{"compound": "monoclinic HfO₂, space group P21/c, anion-doped with nitrogen (3.12% of anion sites) and containing 1.56% compensating oxygen vacancies", "system": "σ = 0, Hf₃₂O₆₁N₂ supercell", "method": "r2SCAN meta-GGA", "remark": "not checked against measurements", "computed electronic band gap (counting any defect levels) [eV]": 4.08}
{"compound": "wurtzite AlN with Sc on 27.1% of the cation sites", "system": "(0001) film at 0% biaxial strain, one quasi-random Al35Sc13N48 cell, lowest unconstrained path found for polarization reversal in 48 formula units", "method": "HSE06 on r2SCAN+rVV10 geometries", "computed electronic band gap (at the transition state) [eV]": 4.12}
{"compound": "wurtzite GaN alloyed with Sc at 50% of the cation sites", "system": "(0001) film, biaxial strain ε = +2%, one quasi-random cation arrangement in a Ga₂₄Sc₂₄N₄₈ cell", "method": "HSE06 on r2SCAN+rVV10 geometries", "remark": "this method missed its lab check", "computed electronic band gap (counting any defect levels) [eV]": 3.43}
{"compound": "monoclinic P21/c HfO₂ co-doped with Gd (3.12%) and Nb (3.12%) on the cation sublattice", "system": "unstressed, disorder represented by a single Hf₃₀GdNbO₆₄ quasirandom cell", "method": "HSE06 on r2SCAN+rVV10 geometries", "remark": "not checked against measurements; 4f levels left out", "computed electronic band gap (counting any defect levels) [eV]": 4.54}
{"compound": "aluminum–scandium co-doped tetragonal HfO₂ (P42/nmc), on 6.25% and 6.25% of cation sites respectively, with 3.12% of O sites vacant as compensation", "system": "unstressed, disorder represented by a single Hf₂₈Al₂Sc₂O₆₂ quasirandom cell", "method": "HSE06 hybrid DFT", "remark": "not checked against measurements; the tetragonal cell is distorted, and is tetragonal only on average", "computed electronic band gap (counting any defect levels) [eV]": 6.01}
{"compound": "m-HfO₂ (space group P21/c) with substitutional La at 3.12% and Al at 3.12% of cation sites plus charge-compensating vacancies at 1.56% of O sites", "system": "unstressed, disorder represented by a single Hf₃₀LaAlO₆₃ quasirandom cell", "method": "r2SCAN+rVV10", "remark": "not checked against measurements", "computed electronic band gap (counting any defect levels) [eV]": 3.93}
{"compound": "5-layer stack of WS2 in AbA BaB CbC BaB AbA stacking", "system": "anion positions in capital letters, lowest atomic plane first", "method": "HSE06 on r2SCAN+rVV10 geometries", "remark": "not checked against measurements", "computed electronic band gap [eV]": 1.69}
{"compound": "sphalerite-type Al₀.₆₇Sc₀.₃₃N with Ga occupying 16.7% of the cation sublattice", "system": "unstressed, disorder represented by a single Al₂₄Sc₁₆Ga₈N₄₈ quasirandom cell", "method": "r2SCAN+rVV10", "remark": "the same calculation in HSE06 missed its lab check", "computed electronic band gap (counting any defect levels) [eV]": 3.31}
{"compound": "Lu/Nb co-doped tetragonal ZrO₂ (P42/nmc) with 6.25% Lu and 6.25% Nb on the cation sites", "system": "unstressed, disorder represented by a single Zr₂₈Lu₂Nb₂O₆₄ quasirandom cell", "method": "r2SCAN+rVV10", "remark": "not checked against measurements", "computed electronic band gap (counting any defect levels) [eV]": 3.57}
{"compound": "Gd,Ce-codoped polar orthorhombic (Pca2_1) Hf₀.₅Zr₀.₅O₂ with Gd on 12.5% and Ce on 6.25% of the cation sites and compensating vacancies on 3.12% of the O sites", "system": "cell relaxed to zero stress, single Hf₁₃Zr₁₃Gd₄Ce₂O₆₂ SQS, all units switched together through Pbcm, oxygen penetrating the cation planes", "method": "HSE06 on r2SCAN+rVV10 geometries", "remark": "the polar phase is strongly distorted; a more distorted form of the stress-free polar phase is lower; 4f levels left out", "computed electronic band gap (at the transition state) [eV]": 3.65}
{"compound": "wurtzite GaN with Ca on 4.17% of the cation sites and Ti on 4.17% of the cation sites", "system": "stress-free, one quasi-random Ga44Ca2Ti2N48 cell", "method": "HSE06 on r2SCAN+rVV10 geometries", "remark": "this method missed its lab check", "computed electronic band gap (counting any defect levels) [eV]": 3.26}
{"compound": "CaO in the rock-salt structure", "system": "stress-free, space group Fm-3m", "method": "HSE06 on r2SCAN+rVV10 geometries", "remark": "not checked against measurements", "computed electronic band gap [eV]": 5.34}
{"compound": "(Mg, Nb)-codoped w-GaN with Mg on 8.33% and Nb on 4.17% of cation sites", "system": "unstressed, disorder represented by a single Ga₄₂Mg₄Nb₂N₄₈ quasirandom cell", "method": "DFT-LDA", "remark": "the same calculation in HSE06 missed its lab check", "computed electronic band gap (counting any defect levels) [eV]": 2.05}
{"compound": "Sc-doped antipolar orthorhombic Pbca ZrO₂ with 6.25% Sc on the cation sites and 1.56% charge-compensating O vacancies on the O sites", "system": "εxx = εyy = +3% referred to the polar phase's (001) plane, this phase's own lowest-energy orientation, one SQS realization, Zr₃₀Sc₂O₆₃", "method": "HSE06 on r2SCAN+rVV10 geometries", "remark": "not checked against measurements", "computed electronic band gap (counting any defect levels) [eV]": 4.99}
{"compound": "layered h-AlN (constrained flat) with 8.33% Y on the cation sublattice and the dopants restricted to every other c-plane", "system": "σ = 0, Al₄₄Y₄N₄₈ supercell", "method": "HSE06 on r2SCAN+rVV10 geometries", "remark": "this method missed its lab check", "computed electronic band gap (counting any defect levels) [eV]": 3.90}
{"compound": "polar orthorhombic (Pca21) Hf₀.₅Zr₀.₅O₂ with Al on 6.25% of the cation sites and compensating vacancies on 1.56% of the O sites", "system": "εxx = εyy = -3% referred to the polar phase's (001) plane, this phase's own lowest-energy orientation, one SQS realization, Hf₁₅Zr₁₅Al₂O₆₃", "method": "HSE06 on r2SCAN+rVV10 geometries", "remark": "not checked against measurements", "computed electronic band gap (counting any defect levels) [eV]": 5.16}
{"compound": "wurtzite AlN with In on 8.33% of the cation sites", "system": "(0001) film at -3% biaxial strain, one quasi-random Al44In4N48 cell", "method": "GGA-PBEsol", "remark": "the same calculation in HSE06 missed its lab check", "computed electronic band gap (counting any defect levels) [eV]": 3.58}
{"compound": "wurtzite GaN alloyed with Lu at 16.7% of the cation sites", "system": "(0001) film, +3% biaxial strain, one Ga₄₀Lu₈N₄₈ SQS, lowest-barrier unconstrained switching path found, 48 f.u.", "method": "HSE06 on r2SCAN+rVV10 geometries", "computed electronic band gap (at the transition state) [eV]": 2.63}
{"compound": "layer-ordered wurtzite AlN with In on 25% of cation sites, all in every second (0001) cation layer", "system": "stress: 0, cell: Al₃₆In₁₂N₄₈, polarization switching: homogeneous, path: via layered hexagonal", "method": "HSE06 on r2SCAN+rVV10 geometries", "computed electronic band gap (at the transition state) [eV]": 3.10}
{"compound": "rhombohedrally stacked bilayer WSi₂N₄ (AbBcBbA–BcCaCcB)", "system": "anion positions in capital letters, lowest atomic plane first", "method": "r2SCAN+rVV10", "remark": "not checked against measurements", "computed electronic band gap [eV]": 2.12}
{"compound": "180° domain boundary on (11-20) in wurtzite GaN", "system": "armchair polarity-inversion boundary at +5% biaxial strain across the c axis", "method": "r2SCAN+rVV10", "remark": "not checked against measurements; small changes of the gap are unreliable", "computed electronic band gap (of a single domain, on the supercell's k-mesh) [eV]": 1.70, "computed electronic band gap (with the walls, on the supercell's k-mesh) [eV]": 1.67, "valence band maximum relative to that of a single domain [eV]": 0.03, "conduction-band edge shift relative to a single domain [eV]": 0.00}
{"compound": "m-Hf₀.₅Zr₀.₅O₂ (space group P21/c) with substitutional Y at 6.25% and Ge at 3.12% of cation sites plus charge-compensating vacancies at 1.56% of O sites", "system": "unstressed, disorder represented by a single Zr₁₅Hf₁₄Y₂GeO₆₃ quasirandom cell", "method": "HSE06 on r2SCAN+rVV10 geometries", "remark": "not checked against measurements", "computed electronic band gap (counting any defect levels) [eV]": 5.31}
{"compound": "wurtzite ZnO with Cd on 50% of the cation sites", "system": "stress-free, one quasi-random Zn24Cd24O48 cell", "method": "GGA-PBEsol", "remark": "the same calculation in HSE06 missed its lab check", "computed electronic band gap (counting any defect levels) [eV]": 0.04}
{"compound": "layered hexagonal GaN alloyed with Li and Nb (8.33% and 8.33% of the cation sublattice, respectively), flat layers imposed", "system": "unstressed, disorder represented by a single Ga₄₀Li₄Nb₄N₄₈ quasirandom cell", "method": "HSE06 on r2SCAN+rVV10 geometries", "remark": "this method missed its lab check", "computed electronic band gap (counting any defect levels) [eV]": 1.72}
{"compound": "rutile cell of 8 TiO₂ formula units in which germanium replaces 7 of the titanium atoms", "system": "one quasi-random cell, stress-free, space group Immm", "method": "GGA-PBEsol", "remark": "not checked against measurements", "computed electronic band gap [eV]": 1.87}
{"compound": "layered hexagonal (held flat) AlN with Mg on 16.7% of the cation sites and Ta on 8.33% of the cation sites", "system": "clamped to the wurtzite phase's (0001) plane at -1% biaxial strain, one quasi-random Al36Mg8Ta4N48 cell", "method": "DFT-LDA", "remark": "the same calculation in HSE06 missed its lab check", "computed electronic band gap (counting any defect levels) [eV]": 0.41}
{"compound": "tetragonal (P42/nmc) HfO2 with Lu on 12.5% of the cation sites and compensating vacancies on 3.12% of the O sites", "system": "stress-free, one quasi-random Hf28Lu4O62 cell", "method": "HSE06 hybrid DFT", "remark": "not checked against measurements; the tetragonal cell is distorted, and is tetragonal only on average", "computed electronic band gap (counting any defect levels) [eV]": 5.95}
{"compound": "AlN, layered hexagonal, buckling suppressed by constraint, Y dopant on 16.7% of cation sites", "system": "unstressed, disorder represented by a single Al₄₀Y₈N₄₈ quasirandom cell", "method": "HSE06 on r2SCAN+rVV10 geometries", "remark": "this method missed its lab check", "computed electronic band gap (counting any defect levels) [eV]": 3.29}
{"compound": "monoclinic ZrO₂, space group P21/c, doped with neodymium (18.8% of cation sites) and containing 4.69% compensating oxygen vacancies", "system": "unstressed, disorder represented by a single Zr₂₆Nd₆O₆₁ quasirandom cell", "method": "HSE06 on r2SCAN+rVV10 geometries", "remark": "not checked against measurements; 4f levels left out", "computed electronic band gap (counting any defect levels) [eV]": 5.34}
{"compound": "Ce-doped Pbcn HfO₂ (6.25 cat.% Ce)", "system": "εxx = εyy = +3% referred to the polar phase's (111) plane, this phase's own lowest-energy orientation, one SQS realization, Hf₃₀Ce₂O₆₄", "method": "HSE06 on r2SCAN+rVV10 geometries", "remark": "not checked against measurements", "computed electronic band gap (counting any defect levels) [eV]": 4.16}
{"compound": "monoclinic (P21/c) Hf0.5Zr0.5O2 with Mn on 3.12% of the cation sites and compensating vacancies on 1.56% of the O sites", "system": "stress-free, one quasi-random Zr16Hf15MnO63 cell", "method": "HSE06 on r2SCAN+rVV10 geometries", "remark": "not checked against measurements", "computed electronic band gap (counting any defect levels) [eV]": 3.87}
{"compound": "wurtzite Al₀.₆₇Sc₀.₃₃N alloyed with La at 16.7% of the cation sites", "system": "(0001) film, +2% biaxial strain, Al₂₄Sc₁₆La₈N₄₈ SQS cell, homogeneous polarization switching via the h-BN-like structure", "method": "HSE06 on r2SCAN+rVV10 geometries", "computed electronic band gap (at the transition state) [eV]": 2.03}